Simulation summary

compound; method; d_reactant(Pt-I), leaving ligand [Å]; Wiberg-Mayer bond order to the leaving group (total); relaxed force constant of the breaking bond [N/m]; q_Bader(LG), reactant (LG = leaving group) [e]; electronic dissociation energy with fragments kept at their geometries in the reactant [kJ mol⁻¹]
gas-phase reaction PtI3 → PtI2 + I; PBE0-D3(BJ); 2.492; 0.75; 202; -0.07; 240